{"formula": "Pb₃S₂Se", "sg": "I4/mmm, #139", "xc": "r²SCAN", "length of lattice vector a [Å]": 4.276, "lattice parameter c [Å]": 18.13}
{"formula": "Al7InP4As2Sb2", "sg": "Cm", "xc": "GGA-PBEsol", "formation energy per atom [eV per atom]": -0.33}
{"formula": "Ge₂Si", "sg": "Pm, #6", "case": "neutral missing silicon atom (site 4 of 4), 24-atom cell, Si-rich", "xc": "vdW-DF-cx", "remark": "doubtful: it includes the strain energy of another functional's geometry", "E_form [eV]": 2.11}
{"formula": "RbLiF₂", "sg": "C2/c, #15", "case": "(001)-oriented surface, 11.6 Å film", "xc": "HSE06@PBE", "CBM depth below vacuum [eV]": 0.74}